Computed values

r2SCAN run on Ca3Pt8Ge in R3m finished: N_3d(EF) of Ca in states/(eV·Ca atom) = 0.23, N_5d(EF) of Pt in states/(eV·Pt atom) = 0.49, N_4s(EF) of Ge in states/(eV·Ge atom) = 0.024, N_4p(EF) of Ge in states/(eV·Ge atom) = 0.90
r2SCAN+U run on brandtite (Ca2Mn(AsO4)2·2H2O) finished: n(Mn 3d) per atom summed over filled states = 5.2, occupied Mn 3d band center relative to the valence band maximum = -2.07 eV, n(H 1s) per atom summed over filled states = 0.4, occupied H 1s band center relative to the valence band maximum = -8.17 eV, n(As 4s) per atom summed over filled states = 0.5, occupied As 4s band center relative to the valence band maximum = -9.37 eV